Calculated properties

1. orthorhombic MoWTe4 (Pmmn), -1.5% [001] uniaxial strain: LDA (remark: doubtful) hole eff. mass (directional harmonic avg.) 1.347 m_0
2. trigonal Mo2W2Se5Te3 (P3m1): GLLB-SC hole eff. mass (directional harmonic avg.) 1.204 m_0